otherwise H-saturated Si(110) surface, band of the symmetric C-H stretch of CH3 bonded to Si (one mode per cell) at the reacting site before the step SiH2CH3* → SiH* + CH4(g) (at two bonded surface atoms (Si-SiH2CH3 and Si-H)), 1.3 nm² supercell; rev-vdW-DF2 (remark: not checked against measurements); infrared intensity I_⊥ (per cell, field perpendicular to the surface plane) 2.3 km/mol
amorphous SiO2 with 4.1 OH per nm², band of the antisymmetric C-H stretch of CH3 bonded to N (the lower in wavenumber of 2 such; one mode per cell) at the reacting site after the step O-H* + SiMe3(NMe2) → O-SiMe2(NMe2)* + CH4, 1.5 nm² cell; r²SCAN+rVV10 (remark: not checked against measurements; one small patch, and a learned potential made the glass; noisy force constants; the product may have lower forms); infrared intensity I_⊥ (per cell, field perpendicular to the surface plane) 3.8 km/mol